HSE06 ΔSCF on r2SCAN+rVV10 geometries run on α-cristobalite SiO2(101) with 4.9 single silanols per nm², Se atom (in Cl2HHfSe; bonded to H and Hf; accepting an H bond from O) of the adsorbed product of the step O-HfCl3* + H2Se → O-HfCl2(SeH)* + HCl (earlier: HfCl4 binds at O-H and loses Cl as HCl), coverage 0.61 per nm² (remark: not checked against measurements; the product may have lower forms) finished: Se 3d5/2 binding energy shift relative to Se bonded to 2 H in gas-phase H₂Se = -2.06 eV